formula, symmetry, case, method, remark, result
K4Re2OCl10, Fmmm, -, DFT (r2SCAN), not the ground state; doubtful, calculated widest gap near the Fermi level 0.487 eV
Ag2Cu3Al2, P3m1, "palladium dopant on a silver site (next to 9 Ag and 3 Al), 25% Pd", SCAN+rVV10, -, density of states within about 0.4 eV of the Fermi level 0.265 states/eV per atom
Al3PAs2(100), I-4m2, 4.0 Å film, DFT-PBEsol, -, ionization energy 5.71 eV
lacunar spinel V4GaSe8, F-43m, -, DFT (LDA), -, density of states within about 0.4 eV of the Fermi level 0.681 states/eV per atom; spin polarisation near the Fermi level 1.60 %; largest spin moment on one atom 0.135 μB
Bi2Pd, Pa-3, "lead dopant on a bismuth site, 1 in 16", MS-PBEl, -, density of states within about 0.4 eV of the Fermi level 0.484 states/eV per atom
Ga4Al2AsSb5, P1, "tin dopant on a gallium site (next to 4 Sb), 1 in 12", r²SCAN+SOC, doubtful: it includes the strain energy of another functional's geometry, substitution energy 1.22 eV
Zr3NbPd2, -, "(110) film, about 10 Å thick ({110} on the underlying cubic axes), with Pt for the outermost Pd", HISS, -, density of states within about 0.2 eV of the Fermi level 0.748 states/eV per atom
Ga3Al5N4P4, Pm, "neutral gallium vacancy defect (next to 3 N), 32-atom cell, from the pure elements", vdW-DF3-opt2, doubtful: it includes the strain energy of another functional's geometry, defect formation energy 3.49 eV
LiYS2, I4_1/amd, -, hybrid DFT (HSE06), -, lattice constant a 5.413 Å; lattice constant c 11.17 Å; density 3.245 g/cm³; mean distance to the nearest neighbour 2.708 Å; shortest distance between two atoms 2.708 Å
Mg2HfGa5(100), I4/mmm, 10.0 Å film, HISS, doubtful: it includes the strain energy of another functional's geometry, surface energy 0.99 J/m2
BaPtIrGe2, I-4m2, "neutral iridium interstitial, 25-atom cell, from the pure elements", hybrid DFT (HSE06), doubtful: it includes the strain energy of another functional's geometry, defect formation energy 1.63 eV
potassium hexaboride (KB6), Pm-3m, "selenium dopant on a boron site, 1 in 24", DFT (r2SCAN), -, density of states within about 0.4 eV of the Fermi level 0.108 states/eV per atom
Sr2Ag3ZnAl4, C222, "lithium dopant on a silver site (4-fold site), 1 in 9", r²SCAN+SOC, doubtful: it includes the strain energy of another functional's geometry, substitution energy 0.36 eV
NbMo15, Pm-3m, "neutral niobium antisite on the molybdenum site (site 2 of 4), 32-atom cell, Mo-rich", r²SCAN+D3(BJ)-ATM, -, defect formation energy 0.01 eV
TiAu4, C2/m, "lead dopant on a gold site, 1 in 24", vdW-DF-cx, -, density of states within about 0.4 eV of the Fermi level 0.753 states/eV per atom
TaSi2C3, Cm, "neutral tantalum antisite on the silicon site (site 3 of 4), 36-atom cell", DFT (r2SCAN), -, mean outward shift of the defect site's first shell of neighbours 0.153 Å; largest shift of a host atom 0.660 Å